DFT results

Q: What does DFT (r2SCAN) give for YbCoNiSi2 in F222 (remark: 4f moments left out)?
A: The net spin moment is 0.19 μ_B/atom.

Q: What does hybrid DFT (HSE06) give for a (100) film of CaFe2SiP (about 8 Å thick)?
A: The N(E) within ~0.2 eV of E$_{F}$ is 0.176 states/eV per atom, the spin polarization near the Fermi level is 55.51 % and the maximum local spin moment is 2.803 μB.

Task: estimate the DFT (r2SCAN) result for O substituting for N (site 3 of 6) in In2Al2N3Sb in Pm (1 in 12).
Answer: substitution energy -2.60 eV

Task: estimate the DFT (r2SCAN) result for LaPrMo$_{4}$Si$_{4}$C$_{2}$ in No. 139.
Answer: N(E) within ~0.4 eV of E$_{F}$ 0.481 states/eV per atom and E$_{mix}$ (ref. LaMo$_{2}$Si$_{2}$C and PrMo$_{2}$Si$_{2}$C, both P4/mmm) 0.141 meV per atom

Task: estimate the DFT (PBEsol) result for the (11$\bar{2}$0) surface of CsIF$_{6}$ (cesium hexafluoroiodate(V)) in No. 148 (16.2 Å film).
Answer: electron affinity (EA) 3.56 eV

Q: What does hybrid DFT (HSE06) give for a neutral palladium vacancy (next to 3 Au, 4 Pd and 5 Pt) in Pt$_{3}$Pd$_{4}$Au in No. 12 (32-atom cell)?
A: The N(E) within ~0.4 eV of E$_{F}$ is 1.020 states/eV per atom.

Task: estimate the PET-OMAD-S (machine-learned potential) result for the (001) surface of Pd$_{2}$Al in No. 62 (11.7 Å film).
Answer: specific surface energy 1.83 J m-2

Task: estimate the DFT (PBEsol) result for a tin atom occupying a nickel lattice site in spinel nickel orthogermanate (6.25% Sn).
Answer: net magnetic moment of the simulation cell (spin only) 28.07 μB and maximum local spin moment 1.529 μB